Cr2O3 (R-3c) by PBEsol+U, on the crystal relaxed again in that (remark: the highest of several in any direction) -> LO phonon at Γ 713 cm⁻¹
Na2IrO3 (C2/m) by B3LYP (remark: the highest of several in any direction) -> LO phonon at Γ 594 cm⁻¹
corundum-type Mg4Ta2O9 by HSE06 (remark: the highest of several in any direction) -> LO phonon at Γ 819 cm⁻¹
zincochromite (ZnCr2O4) by PBEsol (remark: the highest of several) -> LO phonon at Γ 661 cm⁻¹
spinel ZnFe2O4 (Fd-3m) by r²SCAN+D4 (remark: the highest of several; with HSE06's ε∞) -> LO phonon at Γ 643 cm⁻¹
α-KHF2 by HSEsol (remark: the highest of several in any direction) -> LO phonon at Γ 1819 cm⁻¹
brucite Mg(OH)2 by HSE06+D3 (remark: the highest of several in any direction) -> LO phonon at Γ 3924 cm⁻¹
LaVO4 (P2_1/c) by r²SCAN+D4 (remark: the highest of several in any direction) -> LO phonon at Γ 948 cm⁻¹
ZrSnS3 (Pnma) by r2SCAN (remark: the highest of several in any direction) -> LO phonon at Γ 334 cm⁻¹
Rb2ZrF6 (P-3m1) by r²SCAN+D4 (remark: the highest of several in any direction) -> LO phonon at Γ 585 cm⁻¹
xenotime TbPO4 by r2SCAN (remark: the highest of several in any direction) -> LO phonon at Γ 1183 cm⁻¹
tetragonal Na3PS4 (P-42_1c) by PBEsol (remark: the highest of several in any direction) -> LO phonon at Γ 551 cm⁻¹
double perovskite Cs2NaFeCl6 (Fm-3m) by revPBE+D3 (remark: the highest of several) -> LO phonon at Γ 275 cm⁻¹
monoclinic MgWO4 by HSEsol (remark: the highest of several in any direction) -> LO phonon at Γ 957 cm⁻¹
rock-salt LaS by optB86b-vdW (remark: the same as its TO mode, since it is a metal in this method) -> LO phonon at Γ 265 cm⁻¹
delafossite LaCuO2 (R-3m) by B3LYP (remark: the highest of several in any direction) -> LO phonon at Γ 681 cm⁻¹